First-principles data

Within DFT-PBE, Mn2Ag3Ni3 (P-4m2) is found to have a formation energy of 0.14 eV/atom.
Within PET-MAD-S 1.6 (machine-learned potential), Li3AgB4C4 (P2/m) is found to have a formation energy of -0.26 eV/atom.
Within MACE-MPA-0 (machine-learned potential), In4P2AsSb (Cm) is found to have a formation energy of -0.18 eV/atom.
Cd3MnTe4 (Pmm2) was studied in DFT-PBEsol, where its formation energy equals -0.27 eV/atom.